Calculated properties

When the C11b MoSi₂(110) homojunction with an interfacial oxygen coverage of 15.5 atoms/nm² (from bottom to top, no twist between close-packed directions) is calculated with DFT-r2SCAN (remark: an idealized interface; a lower structure may exist), the mean net Bader charge on interlayer O is -1.63 e, the shortest O–Si interatomic distance is 1.61 angstrom and the shortest O–Mo interatomic distance is 1.98 angstrom.